Computed values

Task: estimate the r2SCAN+rVV10 result for PH3 adsorbed on bare Mo(110) (coverage 0.89 per nm², intact) (remark: at best metastable, as a reacted form is lower in r2SCAN+rVV10).
Answer: net Bader charge on the adsorbate -0.18 e and work function change on adsorption -0.26 eV

Task: estimate the ωB97X-D3(BJ) result for gaseous ZrCl3(NC4H8)⁻ (doublet, anion of: trichloro(pyrrolidino)zirconium).
Answer: largest Cl-Zr-N angle 128 degrees

Task: estimate the vdW-DF2 result for H$_{2}$O on θ-TaN(0001) capped by one full layer of NH standing in for the next N layer (molecular adsorption, coverage 1.12 nm⁻²) (remark: not checked against measurements; an idealized termination).
Answer: adsorption energy (negative if bound) -0.23 eV

Q: What does DD-PBE0 give for an O vacancy holding two H in amorphous In-Zn oxide (In:Zn = 1:3) (remark: a learned potential made the glass; not checked against measurements)?
A: The standard deviation over sites of the reaction energy per H of filling the vacancy from H2 gas (charge 0 when empty and 0 when filled, Fermi level at the conduction band minimum) is 0.24 eV and the standard deviation over sites of the reaction energy per H of filling the vacancy from H2 gas (charge +2 when empty and 0 when filled, Fermi level at the conduction band minimum) is 0.34 eV.

Q: What does HSE06 on r2SCAN geometries give for an In atom (neighbours O at 2.11, 2.11, 2.18 and 2.20 Å; H at 1.86 Å; nearest metal Zn at 3.03 Å; 1.86 Å from the defect) at an O vacancy holding one H (charge +1; as H on metal; the missing O was bonded to 2 In and 1 Zn; nearest metals Zn at 1.9 Å, In at 1.9 Å, In at 2.1 Å, Zn at 3.4 Å and Zn at 3.5 Å) in amorphous ternary oxide containing indium and zinc in a mole ratio of 1 to 1 (remark: such values missed their lab check, which had only other elements; a learned potential made the glass)?
A: The quadrupole coupling C_Q of ¹¹⁵In is -167 MHz and the field-gradient asymmetry η is 0.49.

Task: estimate the r2SCAN with HSE06 band edges result for a calcium dopant on a silicon site in zincblende carborundum (under the most favourable growth conditions for the dopant, Δμ_Ca = -0.63 eV and Δμ_Si = -0.56 eV relative to the elemental phases) (remark: not converged with the cell's size; the defect may not keep this charge in a larger cell; not checked against measurements).
Answer: formation energy with Fermi level at valence band top (charge +2) 5.42 eV

Task: estimate the r2SCAN result for an In atom (bonded to 5 O at 2.06 to 2.25 Å) in low-density a-InGaZnO$_{4}$ model with ρ = 5.53 g·cm⁻³ (non-defective cell, melt-quench realization 7) (remark: such values missed their lab check, which had only other elements; a learned potential made the glass).
Answer: quadrupole coupling C_Q of ¹¹⁵In 139 MHz and field-gradient asymmetry η 0.50

Q: What does r2SCAN-D4//ωB97X-D3(BJ) give for the gas-phase dissociative ionization e⁻ + TaCl4(NEt2) → TaCl3(NEt2) + Cl⁺ + 2 e⁻ (remark: not checked against measurements)?
A: The thermochemical threshold energy at 0 K is 16.91 eV.

Task: estimate the r2SCAN+rVV10//rev-vdW-DF2 result for the reaction SiH3N(C(CH3)(NCH(CH3)2))(CH(CH3)2)* → SiH2N(C(CH3)(NCH(CH3)2))(CH(CH3)2)* + H* on Ni-terminated δ-Ni2Si(100) (axes b < a < c) (remark: the same calculation in rev-vdW-DF2 missed its lab check; it probably has a faster way to split).
Answer: activation barrier from the adsorbed reactant 0.00 eV and energy of the transition state relative to the gas-phase reactant -3.19 eV

Task: estimate the ωB97M-V//r2SCAN+rVV10 result for the reaction Al(acac)2* + Hacac(g) → Al(acac)3* + H* (on O) at a top Al atom (originally bonded to 3 O) on clean α-Al$_{2}$O$_{3}$(0001) surface (simulation cell with a 1.37 nm² cross-section parallel to the surface) (remark: not checked against measurements; a state may be metastable; crowded by its periodic images).
Answer: reaction energy of the ligand's uptake -2.19 eV

Task: estimate the LAK on r2SCAN geometries result for an O atom (bonded to 1 In, 1 Ga and 1 Zn; to 1 In, 1 Ga and 2 Zn without the defect; 3.08 Å from the defect) at interstitial H (charge -1; as H on metal; nearest metals Ga at 1.6 Å, Ga at 2.4 Å, Zn at 2.5 Å, Zn at 3.0 Å and In at 3.5 Å) in amorphous multicomponent oxide with In, Ga and Zn cations in a mole ratio of 2:2:1 (remark: such values missed their lab check; a learned potential made the glass; usually not the lowest form at this charge; includes a lasting rearrangement of the glass).
Answer: quadrupole coupling C_Q of ¹⁷O 4.86 MHz

Q: What does r2SCAN give for an O atom (bonded to 1 In and 2 Ga; to 2 In and 2 Ga without the defect; 3.91 Å from the defect) at interstitial H (charge -1; as H on metal; nearest metals In at 1.9 Å, In at 1.9 Å, Ga at 2.5 Å, Ga at 2.6 Å and In at 3.2 Å) in amorphous In-Ga oxide (In:Ga = 2:1) (remark: such values missed their lab check; a learned potential made the glass; usually not the lowest form at this charge; includes a lasting rearrangement of the glass)?
A: The quadrupole coupling C_Q of ¹⁷O is 3.76 MHz and the field-gradient asymmetry η is 0.57.

Task: estimate the ωB97M-V//r2SCAN+rVV10 result for the reaction In* + F* + SiCl4(g) → InCl* + SiFCl3(g) at a top In atom (originally bonded to 3 O and 3 F) on F-terminated bixbyite In$_{2}$O$_{3}$(111) (3.4 F nm⁻²) (simulation cell with a 1.78 nm² cross-section parallel to the surface) (remark: not checked against measurements).
Answer: reaction energy of the ligand's uptake -0.95 eV

Task: estimate the harmonic transition-state theory on rev-vdW-DF2 result for the decomposition of surface-bound RuI$_{2}$ to surface-bound RuI and iodine adatom on Ru(0001) (remark: this method missed its lab check on barriers; a pose with a barely broken bond is lower).
Answer: log10 of the backward rate constant in s⁻¹ (300 °C, per site at unit coverages) 11.6

Q: What does one-shot HSE06 on r2SCAN+rVV10 orbitals and geometries give for an unsupported 6-cation-layer Hf$_{0.5}$Zr$_{0.5}$O$_{2}$ (100) slab cleaved from the antipolar Pbca phase (alternating Hf/Zr planes, 2 F substituting for each of 2 O per 27 Å² per side, indexed to a 10.0 × 5.2 × 5.1 Å cell) (remark: not checked against measurements; the k-mesh can miss a band edge)?
A: The ionisation energy (mean of both faces) is 8.47 eV, the electron affinity (mean of both faces) is 2.90 eV and the computed band gap (counting any surface states) is 5.57 eV.

Task: estimate the PBEsol result for tetragonal (P42/nmc) ZrO2 with C on 6.25% of the cation sites (stress-free, one quasi-random Zr30C2O64 cell) (remark: not checked against measurements; the tetragonal cell is distorted, and is tetragonal only on average).
Answer: shortest edge of the pseudocubic cell 5.091 Å, middle edge of the pseudocubic cell 5.095 Å and longest edge of the pseudocubic cell 5.180 Å